Simulation summary

## low-density a-InGaZnO4 (ρ = 5.24 g/cm³), Zn atom (neighbours O at 1.85, 1.86 and 2.00 Å; nearest metal Ga at 2.72 Å; 4.1 Å from the defect) at an O vacancy (charge +1; the missing O was bonded to 1 In, 1 Ga and 1 Zn; nearest metals In at 1.8 Å, Zn at 2.1 Å, Ga at 2.8 Å, In at 3.0 Å and Ga at 3.3 Å)
LAK on r2SCAN geometries results
remark: not checked against measurements; a learned potential made the glass; the isotropic part lacks core polarization; this form is never the stable one in HSE06
isotropic ⁶⁷Zn hyperfine coupling: 22.5 MHz
principal ⁶⁷Zn hyperfine value (smallest in size): 21.9 MHz
principal ⁶⁷Zn hyperfine value (middle in size): 22.1 MHz
principal ⁶⁷Zn hyperfine value (largest in size): 23.5 MHz

## amorphous Ga-Zn oxide (Ga:Zn = 1:5), Zn atom (neighbours O at 1.90, 1.96 and 2.06 Å; nearest metal Zn at 2.65 Å; 1.83 Å from the defect) with the most spin in its sphere at an O vacancy (charge +1; the missing O was bonded to 4 Zn; nearest metals Zn at 1.8 Å, Zn at 1.9 Å, Zn at 2.0 Å, Zn at 2.4 Å and Zn at 3.1 Å)
LAK on r2SCAN geometries results
remark: not checked against measurements; a learned potential made the glass; the isotropic part lacks core polarization; this form is never the stable one in HSE06
isotropic ⁶⁷Zn hyperfine coupling: 281 MHz
principal ⁶⁷Zn hyperfine value (smallest in size): 266 MHz
principal ⁶⁷Zn hyperfine value (middle in size): 271 MHz
principal ⁶⁷Zn hyperfine value (largest in size): 304 MHz